formula; symmetry; functional; bulk/shear modulus ratio; longitudinal sound velocity vL [km s⁻¹]; S-wave velocity VS [km s⁻¹]; Debye velocity [km s⁻¹]; Debye temperature [K]; theoretical minimum κL [W m-1 K-1]
neodymium cuprate; Cmce; r²SCAN; 2.28; 5.53; 2.91; 3.25; 411; 1.1